First-principles data

We ran r2SCAN meta-GGA on Cu₂Cr₃GeS₈ in R-3m, #166 and found that its mean Bader charge (Cu) is 0.63 e, its mean Bader charge (Cr) is 1.40 e, its mean Bader charge (Ge) is 1.39 e and its mean Bader charge (S) is -0.86 e.
When La₂PdTe₃ in Pnma, #62 is calculated with r²SCAN+rVV10, the electrons per atom (filled shells, La 5d) is 1.9, the electrons per atom (filled shells, La 4f) is 0.2, the band centre from the valence band top (filled shells, La 4f) is -1.82 eV, the electrons per atom (filled shells, Pd 4d) is 9.4, the band centre from the valence band top (filled shells, Pd 4d) is -2.67 eV and the electrons per atom (filled shells, Te 5s) is 1.7.
When RuRhGa2 in Fm-3m is calculated with r2SCAN meta-GGA, the formation energy is -0.58 eV/atom.
We ran r²SCAN+rVV10 on TaPdTe₂ in P2₁/c, #14 and found that its quadrupole coupling size (Ta) is 971 MHz and its highest NQR line (Ta) is 201 MHz.
When Cs₂Nd₂PaSe₆ in C2/m, #12 is calculated with r²SCAN+rVV10, the net moment without 4f moments is 1 μB per formula unit and the magnetisation without 4f moments is 0.029 T.
When LiTiO(AsO4) in Pnma is calculated with r2SCAN meta-GGA, the electrons per atom (filled shells, Ti 3d) is 2.0, the band centre from the valence band top (filled shells, Ti 3d) is -2.70 eV, the electrons per atom (filled shells, As 4s) is 0.5, the band centre from the valence band top (filled shells, As 4s) is -8.52 eV, the electrons per atom (filled shells, As 4p) is 1.1 and the band centre from the valence band top (filled shells, As 4p) is -4.89 eV.
We ran r²SCAN+rVV10 on Au₂Se in P4/nmm, #129 and found that its volume is 24.0 Å³/atom.
When Th₄Sb₂AsP in P2/m, #10 is calculated with r²SCAN+rVV10, the formation energy is -1.39 eV/atom.